Computed values

Crystal & System & Method & Remark & Result \\
\hline
O interstitial in amorphous In-Ga-O (In:Ga = 2:1) & average over sites & r²SCAN & a learned potential made the glass; not checked against measurements; it may sooner change its charge at most sites; a lower hop is often missed & lowest single-hop barrier (charge 0, the O-O bond passes to another pair of O) 0.99 eV \\
bare amorphous InGaZnO4 & band of the rock of CH3 bonded to Ga (mixed with the rock of CH3 bonded to Al; 2 modes per cell) at the reacting site before the step AlMe2* → AlMe* + Me* (earlier: AlMe3 monomer dissociates at its bond to Me), 1.2 nm² cell & rev-vdW-DF2 & such values missed their lab check in r2SCAN+rVV10; one small patch, and a learned potential made the glass & harmonic vibrational frequency (intensity-weighted average) 736 cm⁻¹ \\